DFT results

| Compound | Symmetry | Theory | Result |
|---|---|---|---|
| SrBiF₅ | Pbcm | DFT (r2SCAN) | electron mass (along b) 0.68 m_e; electron mass (along a) 0.90 m_e; electron mass (along c) 1.2 m_e |
| BaYZn3CoO7 | Cmc21 | r2SCAN+U | electron mass (along c) 5.8 m_e; electron mass (along a) 9.4 m_e |